Simulation summary

monoclinic CaYNiTaO₆ [P2₁] was studied in r2SCAN+U, where its modulus of rigidity equals 80 GPa and its Young's modulus E equals 208 GPa.
hexagonal TiWC₂ [P6₃/mmc] was studied in DFT (r2SCAN), where its modulus of rigidity equals 215 GPa and its Young's modulus E equals 524 GPa.
trigonal KNb₂CS₂ [P3̄m1] was studied in DFT (r2SCAN), where its modulus of rigidity equals 65 GPa and its Young's modulus E equals 163 GPa.
GaAlTe2 [Cmc21] was studied in r2SCAN+rVV10, where its modulus of rigidity equals 13 GPa and its Young's modulus E equals 33 GPa.